Crystal, Symmetry, System, Method, Lowest q = 0 optical phonon frequency ν_opt (minus sign if imaginary) [1/cm], ε∞ (isotropic average), Orientationally averaged refractive index in the long-wavelength limit
NiPtTi2Ge2, #160, -2% [0001] uniaxial strain, r2SCAN, 109.9, 19.07, 4.366